Computed values

Calculations on the gas-phase reaction TaMe3 → TaMe2 + Me with r²SCAN-D4//PBE0-D3(BJ) (remark: a ground state's spin is unsure) yield a bond dissociation enthalpy at 298 K of 298.0 kJ/mol. With ωB97M-V//PBE0-D3(BJ), we obtain for the gas-phase reaction Si(CH2Ph)F3 → SiF3 + CH2Ph a bond dissociation enthalpy at 298 K of 372.5 kJ/mol, a Gibbs energy of reaction at 298 K and 1 bar of 319 kJ/mol, a Gibbs energy of reaction at 500 K and 1 bar of 281 kJ/mol and a Gibbs energy of reaction at 700 K and 1 bar of 242 kJ/mol. With ωB97M(2)//PBE0-D3(BJ), we obtain for the gas-phase reaction LaCl2(NHMe) → LaCl2 + NHMe (remark: not checked against measurements) a bond dissociation enthalpy at 298 K of 386.2 kJ/mol. With PBE0-D3(BJ), we obtain for the gas-phase reaction ZrI(OMe)3 → Zr(OMe)3 + I (remark: not checked against measurements) a bond dissociation enthalpy at 298 K of 355.6 kJ/mol and a reaction entropy at 298 K and 1 bar of 149 J/(mol K). With CCSD(T)//PBE0-D3(BJ), we obtain for the gas-phase reaction InH3(NCMe) → InH3 + MeCN (NCMe: acetonitrile) a bond dissociation enthalpy at 298 K of 50.8 kJ/mol. With ωB97M-V//PBE0-D3(BJ), we obtain for the gas-phase reaction Ge(OH) → Ge + OH (remark: not checked against measurements) a bond dissociation enthalpy at 298 K of 404.6 kJ/mol, a Gibbs energy of reaction at 298 K and 1 bar of 375 kJ/mol, a Gibbs energy of reaction at 500 K and 1 bar of 354 kJ/mol and a Gibbs energy of reaction at 700 K and 1 bar of 332 kJ/mol. With CCSD(T)//PBE0-D3(BJ), we obtain for the gas-phase reaction ScCl2(NiPr2) → ScCl2 + NiPr2 (remark: not checked against measurements) a bond dissociation enthalpy at 298 K of 405.8 kJ/mol. With CCSD(T)//PBE0-D3(BJ), we obtain for the gas-phase reaction SbI → Sb + I a bond dissociation enthalpy at 298 K of 190.1 kJ/mol. With r²SCAN-D4//PBE0-D3(BJ), we obtain for the gas-phase reaction Cu(NH2) → Cu + NH2 (remark: not checked against measurements) a bond dissociation enthalpy at 298 K of 258.8 kJ/mol. With ωB97M-V//PBE0-D3(BJ), we obtain for the gas-phase reaction MoF4Cl → MoF4 + Cl a bond dissociation enthalpy at 298 K of 254.3 kJ/mol, a Gibbs energy of reaction at 298 K and 1 bar of 213 kJ/mol, a Gibbs energy of reaction at 500 K and 1 bar of 185 kJ/mol and a Gibbs energy of reaction at 700 K and 1 bar of 158 kJ/mol. With ωB97M-V//PBE0-D3(BJ), we obtain for the gas-phase reaction La(dmp)3 → La(dmp)2 + dmp (dmp: 3-dimethylaminopropyl) (remark: not checked against measurements; the functionals disagree widely) a bond dissociation enthalpy at 298 K of 337.2 kJ/mol, a Gibbs energy of reaction at 298 K and 1 bar of 269 kJ/mol, a Gibbs energy of reaction at 500 K and 1 bar of 221 kJ/mol and a Gibbs energy of reaction at 700 K and 1 bar of 173 kJ/mol. With PBE0-D3(BJ), we obtain for the gas-phase reaction Ti(nBu)(NMe2)3 → Ti(NMe2)3 + nBu a bond dissociation enthalpy at 298 K of 245.2 kJ/mol and a reaction entropy at 298 K and 1 bar of 204 J/(mol K). Calculations on the gas-phase reaction TaCl4I → TaCl4 + I with CCSD(T)//PBE0-D3(BJ) yield a bond dissociation enthalpy at 298 K of 207.4 kJ/mol. Calculations on the gas-phase reaction NbCl4(NEt2) → NbCl4 + NEt2 with r²SCAN-D4//PBE0-D3(BJ) (remark: not checked against measurements) yield a bond dissociation enthalpy at 298 K of 240.6 kJ/mol. Calculations on the gas-phase reaction Hf(NMe2)4(NMe3) → Hf(NMe2)4 + NMe3 with PBE0-D3(BJ) (remark: not checked against measurements) yield a bond dissociation enthalpy at 298 K of 36.1 kJ/mol and a reaction entropy at 298 K and 1 bar of 186 J/(mol K). Calculations on the gas-phase reaction SiMe3(OH) → SiMe2(OH) + Me with PBE0-D3(BJ) yield a bond dissociation enthalpy at 298 K of 376.0 kJ/mol and a reaction entropy at 298 K and 1 bar of 167 J/(mol K).